First-principles data

CdZn4Te5 (P3m1) by r2SCAN+rVV10 -> volume 29 Å³ per atom